| Compound | System | Method | B-O distance (bond to the leaving group) [Å] | Magnitude of the imaginary frequency [cm-1] |
|---|---|---|---|---|
| third transition state in the aqueous cleavage of the B-O bond of B(OH)2-OSi(OH)3 (a cluster model of borosilicate glass) by NH2OH (by its O) | 3 further explicit waters, etchant at 1 mol/L, associative path; at this point: B-O breaks | B3LYP-D4/C-PCM | 1.867 | 168 |